## Ca19In8N7 in Fm-3m
DFT (r2SCAN) results
average Bader volume per Ca atom: 15.1 Å^3
average Bader volume per In atom: 44.9 Å^3
average Bader volume per N atom: 20.5 Å^3

## cubic CuInLaZn in F-43m, No. 216
DFT (r2SCAN) results
average Bader volume per La atom: 21.6 Å^3
average Bader volume per Cu atom: 18.8 Å^3
average Bader volume per Zn atom: 19.1 Å^3
average Bader volume per In atom: 24.1 Å^3